With SevenNet-0 (machine-learned potential), we obtain for bismuth incorporated on the silicon sublattice (site 2 of 2) in MoSi7C8 (I-4m2, tetragonal) (1/14 substitution) an energy of substitution of 4.75 eV. With DFT-LDA, we obtain for AlSr2GeP (010) (P2_1/m, monoclinic) (8.5 Å thick film) (remark: doubtful: it includes the strain energy of another functional's geometry) a surface energy per unit area of 0.79 J m⁻². Calculations on In6La (P4/nbm, tetragonal) with GGA-PBEsol yield a Hill shear modulus of 27.30 GPa, a modulus of elasticity (Hill average) of 69.70 GPa, a single-crystal elastic constant C11 of 81.30 GPa, a single-crystal elastic constant C12 of 31.11 GPa, a single-crystal elastic constant C13 of 32.95 GPa and a single-crystal elastic constant C33 of 118.2 GPa. With DFT-LDA, we obtain for AlPtCoIr (110) (P4mm, tetragonal) (3.9 Å thick film) an average DOS within approximately ±0.2 eV of the Fermi level of 1.191 states/eV per atom and a largest on-site spin moment of 1.791 μB. With HSE, we obtain for gallium incorporated on the boron sublattice in In2Ru2LaB (P4/mmm, tetragonal) (1/4 substitution) (remark: doubtful: it includes the strain energy of another functional's geometry) an energy of substitution of -0.22 eV. With r²SCAN, we obtain for a (101)-oriented surface of Rb2PdI6 (rubidium hexaiodopalladate) (I4/m, tetragonal) (6.3 Å thick film) a surface energy per unit area of 0.08 J m⁻². With TASK, we obtain for In2ZrBr6 (R-3) a CBM effective mass of 2.02 m0. Calculations on Cu3AsS4 (I-42m, tetragonal) with TM yield an average DOS within approximately ±0.4 eV of the Fermi level of 0.201 states/eV per atom. Calculations on BiSbAsP (P1, triclinic) with LAK (remark: doubtful: it includes the strain energy of another functional's geometry) yield a formation energy from the elements of 0.13 eV atom⁻¹. With GGA-PBEsol, we obtain for a (010) film of SrAg2In5 (about 12 Å thick (on the ordered crystal's own axes)) an average DOS within approximately ±0.2 eV of the Fermi level of 0.399 states/eV per atom. With Stillinger-Weber (force field), we obtain for HgCd5Se6 (P31m, trigonal) a Debye temperature ΘD from the average sound velocity of 237.0 K. With r²SCAN, we obtain for TiNb4Ge3 (I4/mcm) a mean atomic volume of 16.4 Å³ per atom. Calculations on VGa3 (I4/mmm) with GGA-PBEsol yield a single-crystal elastic constant C13 of 55.69 GPa, a single-crystal elastic constant C33 of 257.2 GPa, a single-crystal elastic constant C44 of 81.39 GPa, a VRH Poisson's ratio of 0.219, a longitudinal wave velocity of the polycrystalline aggregate of 5.744 km s⁻¹ and a speed of sound (shear waves, polycrystal) of 3.446 km s⁻¹. Calculations on ordered BaIrAl0.5In3.5 (P2/m, monoclinic) with GGA-PBEsol yield a bulk modulus K of 61 GPa. With BLYP, we obtain for AuPtW (100) (P4/nmm, tetragonal) (6.9 Å thick film) an average DOS within approximately ±0.2 eV of the Fermi level of 0.703 states/eV per atom. Calculations on IrRuBaAs2 (I-4m2, tetragonal) with SOGGA yield an average DOS within approximately ±0.4 eV of the Fermi level of 0.450 states/eV per atom. With PBEsol+D3(BJ), we obtain for InCdAgSe3 (010) (Cm, monoclinic) (8.5 Å thick film) (remark: doubtful: it includes the strain energy of another functional's geometry) a surface energy per unit area of 0.58 J m⁻². In the lab, undoped CaI2 (P-3m1) shows a band gap of 6.0 eV. Calculations on a neutral vacancy on the calcium sublattice in CaI2 (calcium iodide) (R-3m, rhombohedral) (periodic cell with 36 atoms) with r2SCAN0 yield a calculated largest eigenvalue gap in the neighborhood of the Fermi level of 4.279 eV, a calculated E_LUMO − E_HOMO of 0.866 eV, a cell spin magnetic moment of 2 μB and a largest on-site spin moment of 0.356 μB. With optB86b-vdW, we obtain for a sheet of ZrBrCl a calculated largest eigenvalue gap in the neighborhood of the Fermi level of 0.950 eV and a calculated E_LUMO − E_HOMO of 0.950 eV. With r2SCAN+D3(BJ), we obtain for a 2D sheet of GaCl (gallium monochloride) (C2/m, monoclinic) (4 ML) a calculated minimum direct band gap of 0.934 eV. Calculations on In2CuCa (010) (Cmcm, orthorhombic) (10.6 Å thick film) with vdW-DF3-opt1 yield a calculated band gap of 0.00 eV. Calculations on HfTe2 (P-3m1) (under -2.4% of biaxial strain in the (0001) plane) with optB88-vdW yield an average DOS within approximately ±0.4 eV of the Fermi level of 0.304 states/eV per atom. Calculations on antimony incorporated on the cadmium sublattice in CdSnSe2 (P4/mmm, tetragonal) (1/8 substitution) with r²SCAN yield a length of lattice vector a of 4.155 Å, a lattice constant c of 5.874 Å, an avg. dopant–NN distance (6 neighbors) of 2.938 Å and a relative change in mean atomic volume of 1.312 %. With MS-PBEl, we obtain for the (11-20) surface of CsAcTe2 (R-3m) (9.7 Å film) an ionisation energy of 4.25 eV. With r²SCAN, we obtain for CuNiCo2 (11-20) (R3m, rhombohedral) (7.4 Å thick film) an electron work function of 4.40 eV. With GGA-PBEsol, we obtain for a (110) film of TaAuAg (about 8 Å thick, with Cu for the outermost Ag) an average DOS within approximately ±0.2 eV of the Fermi level of 0.656 states/eV per atom. With DFT-LDA, we obtain for neutral zirconium on the zinc site in ZnZrSc2 (P4/mmm, tetragonal) (periodic cell with 32 atoms) an average DOS within approximately ±0.4 eV of the Fermi level of 1.266 states/eV per atom. Calculations on a 2D sheet of HfSSe (Cm, monoclinic) (2 ML) with HISS+SOC (remark: doubtful) yield an electron affinity χ of 4.91 eV. With r²SCAN, we obtain for neutral selenium on the sulfur site in a sheet of ordered In0.75Ga0.25Se0.75S0.25 (32-atom supercell, referenced to the pure elements) an E_form of 0.09 eV. With HSE12s, we obtain for Ca5Pb3 (P63/mcm) an average DOS within approximately ±0.4 eV of the Fermi level of 0.531 states/eV per atom. Calculations on a neutral vacancy on the tellurium sublattice (site 1 of 3) in ordered MoReS2.5Te1.5 (Pm, monoclinic) (periodic cell with 48 atoms) with HISS (remark: doubtful: the cells may differ in a second way, such as a distortion that only some of them made, so their differences needn't come from the stated change) yield an average DOS within approximately ±0.4 eV of the Fermi level of 0.158 states/eV per atom. Calculations on Al2TeSe4 (I4/m) with sX-LDA yield a calculated band gap of 1.93 eV.